{"compound": "Al2Mo3O12", "space_group": "P21/c", "method": "HSEsol", "heat of formation [eV per atom]": -2.34}
{"compound": "Ni4B3", "space_group": "Pnma", "method": "BLYP", "heat of formation [eV per atom]": -0.15, "expt.": "formation enthalpy = -179.1 kJ/mol (orthorhombic, 298 K)"}
{"compound": "Cu₃Ba₂NaS₅", "space_group": "C2/m", "method": "vdW-DF-cx", "heat of formation [eV per atom]": -1.10}
{"compound": "Ga₃SmK₃B₁₂S₁₂I", "space_group": "P6₃22", "method": "B3LYP", "heat of formation [eV per atom]": -0.94}
{"compound": "pyrite-type ZnS₂", "method": "r²SCAN", "heat of formation [eV per atom]": -0.51}
{"compound": "PtZr", "space_group": "Cmcm", "method": "revPBE+D3", "heat of formation [eV per atom]": -1.06, "expt.": "formation enthalpy = -190 kJ/mol"}
{"compound": "Ba2Cu3O4Cl2", "space_group": "I4/mmm", "method": "LAK", "heat of formation [eV per atom]": -1.90}
{"compound": "tetragonal zircon VBiO₄", "space_group": "I4₁/amd", "method": "HSEsol", "heat of formation [eV per atom]": -2.02}